## α-cristobalite SiO2 (101) with silanol number αOH = 4.9 nm⁻² (single silanols), C atom (in C12H15Hf; bonded to 3 H and C; one of 2 alike) of the adsorbed product of the step O-Hf(MeCp)2(OMe)* → O-HfH(MeCp)2* + H2C=O (earlier: Hf(MeCp)2Me(OMe) binds at O-H and loses Me as CH4), adsorbate coverage of 0.61 per nm²
r²SCAN ΔSCF on r²SCAN+rVV10 geometries results
remark: its lab check passed, but had no case like this; the product may have lower forms
C 1s BE (vs. E_vac of the adsorbate-free surface, one-point calibration to experiment): 290.62 eV